Simulation summary

Compound & Space group & Case & Method & Result \\
\hline
matlockite-type SrClF & - & V_Sr & r2SCAN with HSE06 band edges & zero-phonon line energy E_ZPL for capture of an electron by the defect with charge 0 5.50 eV; lattice relaxation energy for electron capture by the 0 charge state 3.04 eV; mean phonon energy of the q → q − 1 electron-capture transition with q = 0 51 meV; classical barrier for nonradiative electron capture in the 0 charge state 0.50 eV; emission maximum assuming radiative electron capture by a center of charge 0 2.46 eV; emission FWHM at 300 K for electron capture in charge state 0 1.07 eV \\
CuGa0.875B0.125S2 & I-42d & random alloy & r2SCAN & formation energy from the elements -0.67 eV per atom \\